| Crystal | Symmetry | System | Functional | Remark | Result |
|---|---|---|---|---|---|
| (101) surface of α-cristobalite SiO2 with a single-silanol density of 4.9 nm⁻² | - | surface O atom (bonded to H and Si, and to Al of the adsorbate; 0.1 Å below the adsorbate-free surface's top heavy atom) beside the adsorbed product of the step O-AlEt2* + O3 → O-AlEt(OOOEt)* (earlier: AlEt3 monomer binds at O-H and loses Et as C2H6), coverage 0.61 per nm² | r2SCAN+rVV10 | the product may have lower forms | d(O–H) 0.97 Å; d(O–Si) 1.69 Å; distance from surface O to the bonded Al atom of the adsorbate 1.96 Å |
| NH2- and NH-covered beta-phase Si3N4(0001) (6.0 and 6.0 per nm², respectively) | - | N atom (in Cl4H3N2Si2; bonded to H, N and Si; accepting an H bond from N) of the adsorbed product of the step N-Si(SiCl3)Cl2* + N2H4 → N-Si(SiCl3)Cl(NHNH2)* + HCl (earlier: Si2Cl6 binds at N-H and loses Cl as HCl; SiCl3 = trichlorosilyl), coverage 0.67 per nm² | PBEsol ΔSCF on r2SCAN+rVV10 geometries | not checked against measurements; the product may have lower forms | N 1s core-level shift with respect to N bound to 2 H and another N in gaseous N2H4 -2.16 eV |
| wurtzite AlN | P63mc | Zr on Al's site next to a vacancy of N, charge -1, spin 1/2, about Cs symmetry, nucleus: N with 4 Al at 1.87 to 1.95 Å, 3.52 Å from the atom with the most spin, mean of 2 alike | DD-PBE0 on HSE06 geometries | the sign means little, as η is near 1 | ¹⁴N NQCC 0.25 MHz |
| ordered Hf0.5Zr0.5O2 | Pc | complex formed by a substitutional aluminum impurity at the zirconium site and a substitutional scandium impurity at the hafnium site (Al_Zr–Sc_Hf), polar orthorhombic phase, Hf and Zr in alternate (001) planes, charge -1, spin 1/2, about C1 symmetry, nucleus: O with 1 Al at 1.94 Å, 1 Sc at 2.41 Å and 1 Zr at 2.41 Å, with the most spin | HSE | this charge is never the stable one | isotropic ¹⁷O hyperfine constant A_iso -50.9 MHz; ¹⁷O dipolar hyperfine coupling T (A∥ = a_iso + 2T) -128 MHz; C_Q(¹⁷O) -14.1 MHz; asymmetry of the EFG tensor 0.29; net spin within the atom's Voronoi cell 0.858 electrons; N_s↑ − N_s↓ in the atom's PAW sphere 0.013 electrons |
| Li and Ti co-doped wurtzite GaN (8.33% and 16.7% of cation sites, respectively) | - | stress-free, one quasi-random Ga36Ti8Li4N48 cell, uniform polarization reversal through the layered hexagonal structure | HSE06 on r2SCAN+rVV10 geometries | - | calculated band gap (at the transition state) 2.13 eV |
| Ga vacancy point defect near the junction of GaN(0001) and Al0.5Ga0.5N lattice-coherent with it in the plane | - | 1.0 Å into the Al0.5Ga0.5N from interface 2, the N face, (000-1), of GaN against Al0.5Ga0.5N, at a site bonded to 4 N | HISS | one site in one model; a broken-symmetry spin state; the same calculation in HSE06 missed its lab check | disproportionation energy U_eff for 2 D^q → D^(q+1) + D^(q−1), q = 0 0.21 eV |
| gas-phase dissociative ionization of AlBr3(py) forming atomic Br⁺ and the neutral pyridine adduct AlBr2(py) plus 2 e⁻ | - | py: pyridine | CCSD(T)//ωB97X-D3(BJ) | not checked against measurements | thermodynamic energy threshold E_thr at 0 K 16.25 eV |
| hydrogen-passivated Ge(100)-2×1 surface with one hydrogen atom on each dimer atom | - | etch step (*Ge)2(*GeH)GeF + HCl(g) → (*Ge)2GeClF + *GeH2 (HCl breaking the Ge-Ge dimer bond), 1.28 nm² cell | rev-vdW-DF2//r2SCAN+rVV10 | not checked against measurements | energy of adsorption before reaction (negative = favourable) -0.40 eV |
| TiSi | Pnma | substitutional iridium impurity at the silicon site (Ir_Si), rich limits set by the pure elements or spontaneous vacancies, ignoring other compounds | PBEsol on r2SCAN geometries | not checked against measurements | defect formation energy of dissolved Ir, Ti-rich chemical potentials, bulk Ir reference -0.65 eV; defect formation energy of dissolved Ir, Si-rich chemical potentials, bulk Ir reference 1.06 eV |
| RuO2 | P4_2/mnm | phosphorus at an interstitial site (P_i), most stable site, P next to 3 O, host Ru displaced off the lattice sites, P taken from PH3 with release of H2 | r2SCAN+rVV10 on rescaled r2SCAN geometries | not checked against measurements; run without spin, though r2SCAN would give the crystal moments | solution energy E_sol excluding zero-point energy -0.23 eV; energy of dissolution (r2SCAN ZPVE included) -0.35 eV |
| chlorinated monoclinic HfO2(-111), with 2.3 terminal Cl and 6.9 bridging Cl per nm² | - | recoil ejection of O from the surface, kick 50° from the outward normal at a random open azimuth to the O atom, which has 3 O-Hf bonds to the surface and lies 2.20 Å below the highest atom, 1.31 nm² cell at 0 K | r²SCAN | not checked against measurements | unrelaxed binding energy of O (cost of removal as a neutral atom, all atoms fixed) 9.23 eV |
| solid Fe(C8H7F3NOS)2 (C8H7F3NOS has SMILES Cc1nc(C=C([O-])C(F)(F)F)sc1C) | - | molecular crystal, space group C2/c, 4 formula units per primitive cell | rev-vdW-DF2 | this method missed its lab check on differences between like compounds | ΔE_ZPE (gas minus crystal) -4.3 kJ/mol |
| amorphous In-Ga oxide (In:Ga = 2:1) | - | O atom (neighbours Ga at 1.88 Å (which has 5 O), In at 2.11 Å (6 O), In at 2.11 Å (6 O); 3.14 Å from the defect) at interstitial H (charge -1; as H on metal; nearest metals In at 1.8 Å, Ga at 2.5 Å, Ga at 2.8 Å, Ga at 2.9 Å and Ga at 3.0 Å) | LAK on r2SCAN geometries | such values missed their lab check; a learned potential made the glass; usually not the lowest form at this charge; includes a lasting rearrangement of the glass | ¹⁷O NMR quadrupolar coupling parameter C_Q 5.09 MHz; asymmetry η_Q of the quadrupole coupling tensor 0.21 |
| rock-salt GaN co-doped with 4.17 at.% Mg and 2.08 at.% Ta (cation basis) | - | stress-free, one quasi-random Ga45Mg2TaN48 cell | r2SCAN+rVV10 | - | effective CN of Ga 6.0; mean bond length around Ga 2.106 Å; effective CN of Ta 6.0; mean bond length around Ta 2.090 Å; effective CN of Mg 6.0; mean bond length around Mg 2.186 Å |
| PF3 adsorbed on Si-terminated IrSi(011) (axes b < a < c) precovered with 16.5 Si per nm² | - | 1.57 nm² cell | RPBE//rev-vdW-DF2 | the same calculation in rev-vdW-DF2 missed its lab check on clean surfaces | adsorption energy E_ads (negative = bound) 0.17 eV |
| amorphous Ga-Zn mixed oxide with a molar Ga-to-Zn ratio of 1:5 | - | Zn atom (bonded to 4 O; 3.74 Å from the defect) at interstitial H (charge -1; as H on metal; nearest metals Zn at 1.6 Å, Zn at 1.7 Å, Zn at 2.4 Å, Zn at 2.4 Å and Zn at 3.0 Å) | LAK on r2SCAN geometries | such values missed their lab check; a learned potential made the glass; usually not the lowest form at this charge | ⁶⁷Zn NMR quadrupolar coupling parameter C_Q 19.9 MHz |
| GeSe in non-crystalline form | - | reaction Ge-Se + HCl → Ge-Cl + H-Se of one molecule with one Ge-Se bond, at the bond with the lowest transition state found | r2SCAN+rVV10 | barely checked against measurements; a learned potential made the glass; probably about 0.2 eV too low, to judge by coupled cluster on molecules; the molecule may have easier ways to react; the attacked bond doesn't fully break | transition-state energy above the molecule's lowest state beside the bond 0.82 eV |
| near-interfacial V_O defect containing 2 added F atoms, m-HfO2(001) on a-SiO2 | - | 0.6 Å into the amorphous SiO2 from interface 1 | r²SCAN | one site in one model; shallow levels aren't counted | favored charge state at E_F = E_V of monoclinic HfO2 2 e; lowest-formation-energy charge state for E_F at the conduction band edge of m-HfO2 -2 e |
| hydroxylated wurtzite ZnO(0001) (5.6 bridging OH/nm²) | - | surface O atom (bonded to H and Zn, and to Al of the adsorbate; donating an H bond to O; 0.7 Å above the adsorbate-free surface's top heavy atom) beside reacted AlMe3 (split into C2H6Al (on O) and CH3 (on Zn)), coverage 0.92 per nm² | PBEsol ΔSCF on r2SCAN+rVV10 geometries | its lab check passed, but had no case like this; the slab has an unscreened polarization field; the slab's own field lowers the top's lines by roughly 0.2 eV against the substrate's; other products may be lower | O 1s core ionization energy (relative to the vacuum level of the surface with no adsorbate, calibrated using one experimental peak) 534.58 eV; XPS chemical shift of O 1s from the substrate component 1.05 eV |
| WSi2 | I4/mmm | carbon diffusing interstitially, in the fastest direction, within the (001) plane, under 1 bar each of CH4 and H2, as if the solution stayed dilute and no compound formed | PBEsol + harmonic transition-state theory on rescaled r2SCAN geometries and vibrations | not checked against measurements | base-10 logarithm of the permeability in atoms per meter per second at 100 °C -57.8; base-10 logarithm of the permeability in atoms per meter per second at 400 °C -19.7; base-10 logarithm of the permeability in atoms per meter per second at 800 °C -1.7 |
| AlCl3 adsorbed on Al-terminated θ-CuAl2(001) precovered with 3.8 (Cp) per nm² | - | 1.83 nm² cell | optB88-vdW//rev-vdW-DF2 | the same calculation in rev-vdW-DF2 missed its lab check on clean surfaces; the surface itself rearranges; the search may have missed a lower arrangement of the layer | adsorption energy E_ads (negative = bound) -1.40 eV |
| the aqueous equilibrium [Ba(H2O)9]²⁺ + H2PO4⁻ ⇌ [Ba(H2PO4)(H2O)7]⁺ + 2 H2O | - | ligand, in any protonation state: phosphate | r2SCAN-D4/SMD//B3LYP-D4 with 12 explicit outer waters | the same calculation in ωB97M-V/SMD missed its lab check; the method's mean absolute error on like measurements is 2.9 log units | log stability constant (log₁₀ K) at 25 °C -2.7 |
| wurtzite GaN | - | complex formed by a substitutional lithium impurity at the gallium site and hydrogen at an interstitial site (Li_Ga–H_i), charge 0, spin 1/2, about Cs symmetry, nucleus: H with 1 N at 1.01 Å and 1 Li at 1.90 Å, part of the defect, 2.82 Å from the atom with the most spin | HSE | - | ¹H principal hyperfine coupling constant (smallest in magnitude) -2.22 MHz; ¹H hyperfine parameter A_2 (principal values ordered by magnitude) -3.40 MHz; largest-magnitude eigenvalue of A(¹H) 7.03 MHz |
| the aqueous cleavage of the Si-Si bond of Si(SiH3)2(OH)-SiH3 (a cluster model of silicon) by NH3 | - | 3 further explicit waters, etchant at 1 mol/L, associative path | r2SCAN-D4/SMD//B3LYP-D4 | this method missed its lab check; no saddle was found, so a constrained structure stands in for it | relative Gibbs energy of TS1 (Si-N formation, 25 °C, separated reactants taken as zero) 57.0 kJ/mol; free energy of the Si–Si cleavage transition state TS2 at 25 °C relative to the reactants at infinite separation 118.1 kJ/mol |
| the gas-phase ion-pair formation e⁻ + MoF5(NiPr2) → MoF5⁻ + NiPr2⁺ (rearranged) + e⁻ | - | - | B2GP-PLYP-D3(BJ)//ωB97X-D3(BJ) | not checked against measurements | thermodynamic energy threshold E_thr at 0 K 3.73 eV |
| Al(CH3)F2 on Al/Ru-terminated RuAl(110) | - | - | RPBE//rev-vdW-DF2 | the same calculation in rev-vdW-DF2 missed its lab check on binding energies | harmonic-oscillator adsorption free energy at 10 Pa, 200 °C 0.53 eV; harmonic-oscillator adsorption free energy at 10 Pa, 300 °C 0.80 eV; harmonic-oscillator adsorption free energy at 10 Pa, 400 °C 1.07 eV |
| reaction Hf(NH3)Cp2Cl2* → Hf(HCl)(NH2)Cp2Cl* on Hf/N-terminated HfN(100) | - | - | harmonic transition-state theory on optB88-vdW//rev-vdW-DF2 | the same calculation in rev-vdW-DF2 missed its lab check on barriers; an adsorbate's ring lies on the surface, and has nearly left its metal; the barrier may be far too high, as the path may not begin at the reactant's lowest pose; only an estimate, as no saddle converged | log10 of the reverse rate constant in s⁻¹ at 300 °C -7.7 |
| amorphous In-Zn mixed oxide with a molar In-to-Zn ratio of 1:3 | - | O atom (bonded to 4 Zn; 2.81 Å from the defect) at interstitial H (charge -1; as H on metal; nearest metals Zn at 1.6 Å, Zn at 1.7 Å, Zn at 2.8 Å, Zn at 3.1 Å and Zn at 3.2 Å) | LAK on r2SCAN geometries | such values missed their lab check; a learned potential made the glass; usually not the lowest form at this charge; includes a lasting rearrangement of the glass | ¹⁷O NMR quadrupolar coupling parameter C_Q -1.83 MHz |
| 6-coordinate surface site on α-AlF3(01-12) | - | ligand transfer F* + SiCl(CH3)3 → Cl* + SiF(CH3)3, which hands Cl to a top Al atom (originally bonded to 6 F), 1.92 nm² cell | rev-vdW-DF2//r2SCAN+rVV10 | not checked against measurements | adsorption energy of the reactant in the initial state, negative when bound -0.98 eV; reaction energy from the separated reactants to the adsorbed products, before desorption -0.52 eV; energy change of reaction at infinite separation of reactants and products, using the lowest-energy form of the surface found -0.01 eV |
| gaseous W(O)Et4⁻ | - | doublet, anion of: tetraethyloxotungsten | ωB97X-D3(BJ) | - | Hirshfeld atomic charge of W 0.53 e; Hirshfeld atomic charge of O -0.41 e; least positive Hirshfeld charge on one ethyl ligand -0.29 e; most positive Hirshfeld charge on one ethyl ligand -0.28 e; Hirshfeld spin density on W 0.87; Hirshfeld spin density on O -0.02 |
| gas-phase dissociative ionization e⁻ + Pt(CO)2(NMe3) → Pt(CO)(NMe3)⁺ + CO + 2 e⁻ | - | - | B2GP-PLYP-D3(BJ)//ωB97X-D3(BJ) | not checked against measurements | thermodynamic energy threshold E_thr at 0 K 8.49 eV |
| Bi at the Σ17 (530)/[001] STGB of body-centered cubic Mo | - | one solute atom per 0.87 nm² | r²SCAN | this method missed its lab check | E_seg at the most favorable segregation site, relative to a substitutional site in bulk Mo (negative if bound) -1.43 eV |